Simulation summary

[DFT-PBE] C3Hf2Zr (space group Cmcm), (001) in-plane biaxial strain of -2.4%: density of states within about 0.4 eV of the Fermi energy = 0.139 states/eV per atom, strain energy per atom = 28.67 meV per atom, mean in-plane stress (negative in compression) = -15.57 GPa
[DFT-r2SCAN] MgO2Sr (space group P4/mmm): V/N = 14.0 Å³/atom
[DFT-PBEsol] In6N5P (space group P3m1): single-crystal elastic constant C44 = 34.31 GPa
[DFT-PBE] In3O6Sc (space group R3) (remark: doubtful: it includes the strain energy of another functional's geometry): formation energy from the elements = -1.98 eV atom⁻¹
[revPBE] Pb2ZrTiO6 (space group P4/mmm) (remark: doubtful): effective mass of electrons = 0.79 mₑ
[DFT-PBE] GeMnPt (space group P6_3/mmc), ferromagnetic: density of states within about 0.4 eV of the Fermi energy = 0.611 states/eV per atom, spin polarisation of the electronic states near the Fermi level = -24.01 %, max. atomic spin moment m_s = 3.530 μB
[WC] Mg2Zn3S3Se2 (space group R3m): formation energy from the elements = -0.94 eV atom⁻¹
[DFT-PBEsol] F7FeLi4 (space group F-43m): magnetic moment per atom = 0.42 μ_B/atom
[DFT (LDA)] Cd4PbS4Se (space group I-4m2), (100) in-plane biaxial strain of +1.5%: V/N = 26.8 Å³/atom
[DFT (LDA)] P5Zr (space group Cmcm): V/N = 16.1 Å³/atom
[DFT-PBE] Li2Se4SnZn (space group I-4), (001) in-plane biaxial strain of +2%: computed lowest direct bandgap = 1.466 eV; vs measured: unstrained Li2Se4SnZn (monoclinic, Pc): band gap = 2.0 eV
[DFT-r2SCAN] In (space group Cmce): density of states within about 0.4 eV of the Fermi energy = 0.262 states/eV per atom, highest zone-center phonon frequency of the computed cell = 161.7 cm⁻¹
[DFT-PBEsol] VFeNi6 (space group Fm-3m) (remark: doubtful): density of states within about 0.2 eV of the Fermi energy = 0.743 states/eV per atom, spin polarisation of the electronic states near the Fermi level = -0.18 %
[DFT-PBE] CoFe3Mn2 (space group P3m1) (remark: doubtful: it includes the strain energy of another functional's geometry): formation energy from the elements = 0.08 eV atom⁻¹
[PET-OMAD-S (machine-learned potential)] Ta2VMoC2 (space group P3m1): formation energy from the elements = -0.50 eV atom⁻¹
[rev-vdW-DF2] Hf2PtSe4Te2 (space group P3m1): density of states within about 0.2 eV of the Fermi energy = 0.191 states/eV per atom